Simulation summary

At the r2SCAN+rVV10 level, Pnma SrV2O6(001) on P63/mmc InSe(0001) shows a work per unit area to separate the interface into two free surfaces of 0.26 J m-2, a smallest cross-interface atomic separation of 3.07 Å and an interface dipole potential step ΔV of -0.03 eV.

At the a dielectric-dependent hybrid + spin-orbit coupling level, SrTiO3/YScO3 on YScO3(001) shows a valence-band edge of SrTiO₃ above that of YScO₃ of 0.301 eV, a computed energy gap of SrTiO₃ of 3.429 eV and a computed energy gap of YScO₃ of 6.718 eV.

At the r2SCAN with HSE06 band edges level, Er3Si5 on 3C-SiC(110) (remark: this method failed its lab check; 4f levels left out) shows an n-type SBH of 0.68 eV and a p-type SBH of 1.54 eV.

According to DFT-r2SCAN, hafnium oxide with a crystalline Nb₃ZrN₄ overlayer, with 4.5 interfacial O atoms per nm² (remark: a learned potential made the glass; this method failed its lab check) has an effective gate work function φ_m,eff of 4.780 eV.

According to r2SCAN+rVV10, a vertical MoₓW₁₋ₓS₂ (x = 0.75)/WTeS heterostructure of monolayers has an E_b of 17.91 meV Å⁻², an interlayer distance d of 3.392 Å and a potential step due to the interface dipole of -0.021 eV.

According to r2SCAN with hybrid band edges, amorphous Hf0.7B0.3O1.59N0.18 on 4H-SiC (remark: a learned potential made the glass; this method failed a lab check: barrier for electrons) has an electron injection barrier of 0.871 eV.

According to r2SCAN with HSE06 band edges, YRh2 on CdTe(001) (remark: this method failed its lab check) has an n-type SBH of -0.01 eV and a p-type SBH of 1.26 eV.

According to r2SCAN+rVV10, a rubidium bromide (100) (Fm-3m)/indium monoselenide (0001) (P6₃/mmc) junction has a work per unit area to separate the interface into two free surfaces of 0.20 J m-2, a smallest cross-interface atomic separation of 3.73 Å and an interface dipole potential step ΔV of -0.22 eV.

According to r2SCAN+rVV10 with HSE06 band edges, germanium selenide (100) (Pnma) with an InGaSb₂(100) (P-4m2) [zincblende (110)] overlayer has a valence-band edge of InGaSb₂ above that of GeSe of 0.32 eV and a conduction-band edge of InGaSb₂ above that of GeSe of -0.90 eV.

At the r2SCAN+rVV10 level, I4/mmm Pt2Si(112) on Ia-3 La2O3(110) shows a smallest cross-interface atomic separation of 1.64 Å and an interface dipole potential step ΔV of 2.47 eV.

According to r2SCAN+rVV10, bilayer InTeI (remark: this method failed a lab check: normal stiffness) has an interfacial normal stiffness of 27.7 GPa/nm.

At the r2SCAN+rVV10 level, a film of iron(110) on lanthanum oxide (0001) (remark: this method failed a lab check: a work of adhesion's change between two substrates) shows a reversible work per unit area to separate the interface into two free surfaces of 1.37 J m-2, a work of adhesion (lesser of the work of separation and twice the metal surface energy) of 1.37 J m-2 and a contact angle θ of 121 °.

At the DFT-HSE06 level, C substituting for As at the Al(001)/GaAs(001) interface, As-terminated (1.56×10¹⁴/cm²) (remark: an idealized interface; the same calculation in r2SCAN failed its lab check on Si and Ge) shows a ΔE (substituting for As in bulk GaAs, relative to the main interface site) of 0.89 eV, a solute energy measured from the principal interface site (substitutional for As, third GaAs atomic plane) of 0.38 eV and an E(As site, 1st atomic layer of GaAs) − E(main interface site) of 0.00 eV.

According to r2SCAN+rVV10 with HSE06 band edges, tin(IV) fluoride (001) (I4/mmm) with a Ba₃TiS₅(001) (I4/mcm) overlayer has a valence-band edge of Ba₃TiS₅ above that of SnF₄ of 5.45 eV and a conduction-band edge of Ba₃TiS₅ above that of SnF₄ of 2.11 eV.

At the r2SCAN+rVV10 level, a Hf₃AlN(021) (Cmcm)/titanium trisulfide (001) (P2₁/m) junction shows a smallest cross-interface atomic separation of 2.35 Å and an interface dipole potential step ΔV of -0.60 eV.

According to DFT-r2SCAN, Hf₃Ge₂ deposited on O-terminated diamond(110) has an interface energy of -4.65 J m-2.

At the r2SCAN+rVV10 with HSE06 band edges level, yttrium scandate (100) (Pnma) with a LuNiSb(110) (F-43m) overlayer shows a valence-band edge of LuNiSb above that of YScO₃ of 3.89 eV and a conduction-band edge of LuNiSb above that of YScO₃ of -2.06 eV.

At the DFT-r2SCAN level, zirconium digermanide deposited on SiGe(110) shows an interface energy of 1.17 J m-2.

At the r2SCAN+rVV10 level, P-3m1 Mg(OH)2(0001) on Fm-3m CoSi2(111) (remark: this method missed its lab check) shows an ion-clamped dielectric constant of the film perpendicular to its plane of 2.55.

At the r2SCAN+rVV10 level, R-3c LaAlO3(10-14), distorted by relaxation, on P42/mnm RuO2(100) (remark: an idealized interface; this method failed its lab check) shows an inverse interfacial capacitance density at fixed ionic positions of 1.2 m²/F and a clamped-ion equivalent oxide thickness change ΔEOT of 0.4 Å.

At the r2SCAN+rVV10 with HSE06 band edges level, silica(001) (P4₁2₁2) with a zinc diphosphide (001) (P4₃2₁2) overlayer shows a valence-band edge of ZnP₂ above that of SiO₂ of 3.23 eV and a conduction-band edge of ZnP₂ above that of SiO₂ of -2.20 eV.

According to DFT-r2SCAN, silver contact on GaAs, Ag(110)/GaAs(110), with carbon on the arsenic site at the interface (0.73×10¹⁴/cm²) (remark: an idealized interface; this method failed its lab check on Si and Ge) has an electron Schottky barrier height shift, doped minus undoped of 0.08 eV.

At the r2SCAN+rVV10 with HSE06 band edges level, antimony selenide (100) (Pnma) with a germanium(110) (Fd-3m) overlayer shows a valence-band edge of Ge above that of Sb₂Se₃ of 1.11 eV and a conduction-band edge of Ge above that of Sb₂Se₃ of 0.44 eV.

According to r2SCAN with HSE06 band edges, TiNiGa deposited on gallium arsenide (110) (remark: this method failed its lab check) has an n-type SBH of 0.48 eV and a p-type SBH of 0.74 eV.